Calculated properties

| Formula | Space group | Case | Theory | Remark | Result |
|---|---|---|---|---|---|
| Sc₃Zr₂N₄ | R3̄m | - | DFT-HSE06 | - | computed energy band gap 0.00 eV |
| C₆H₆INO | P2₁ | - | RS-DDH | - | computed smallest direct gap 5.948 eV |
| Al5Zn | Pmma | - | rev-vdW-DF2 | - | computed energy band gap 0.00 eV |
| Zr₂Al₃ | Fdd2 | -3% biaxial strain in the (001) plane | DFT (LDA) | - | electronic DOS in a window of about ±0.2 eV centered on the Fermi energy 0.564 states/eV per atom |
| MoRhNi₂ | P4/mmm | - | r²SCAN+rVV10 | - | V/N 12.4 Å3/atom |
| Mg₄Hg₂SeTe₅ | Cm | - | DFT-HSE06 | - | computed smallest direct gap 1.516 eV |
| CrCd₃ | Pm3̄m | - | DFT-PBEsol | not the ground state; without LO-TO splitting | highest Γ-point phonon frequency 168 cm^-1 |
| SrGe₂Te₃ | P3̄m1 | - | DFT-HSE06 | - | computed smallest direct gap 1.587 eV; hole effective mass m_h* harmonically averaged over directions 0.515 m0; G_H 32.10 GPa; isotropic Young's modulus in the Voigt–Reuss–Hill (VRH) scheme 77.91 GPa; C11 83.69 GPa; C12 16.44 GPa |
| CsBaP | F4̄3m | - | DFT (LDA) | - | lowest optical phonon frequency at Γ (imaginary shown as negative) 69.15 cm^-1 |
| Ba₄Sr₃MgGe₄ | Pm | - | DFT-r2SCAN | - | computed energy band gap 0.32 eV |
| LaV₂Si₂C | P4/mmm | - | vdW-DF-cx | - | computed energy band gap 0.00 eV |
| Ga2Al4N5As | P3m1 | - | r²SCAN+rVV10 | - | electronic DOS in a window of about ±0.4 eV centered on the Fermi energy 0.151 states/eV per atom |